Computed values

According to HSE06, cubic W (Fd$\bar{3}$m, #227) (+1.5% (001) biaxial strain) has a density of states within about 0.2 eV of the Fermi level of 0.844 states/eV per atom.
According to r2SCAN, tetragonal Sc$_4$CP$_2$ (I4/mmm, #139) has a density of states within about 0.2 eV of the Fermi level of 0.803 states/eV per atom, a shear modulus (Hill average) of 60.58 GPa, a Young's modulus (Hill average) of 152.3 GPa, an elastic constant C11 of 224.8 GPa, an elastic constant C12 of 15.78 GPa and an elastic constant C13 of 57.44 GPa.
At the vdW-DF3-opt2 level, hexagonal SnZnY (P6$_3$/mmc, #194) (-0.5% (0001) biaxial strain) shows a density of states within about 0.2 eV of the Fermi level of 0.506 states/eV per atom.
According to BEEF-vdW, tetragonal In$_4$RhLa$_2$Ge$_2$ (I4/mmm, #139) (in the La$_2$RhAl$_4$Ge$_2$ lattice) has a density of states within about 0.2 eV of the Fermi level of 0.417 states/eV per atom.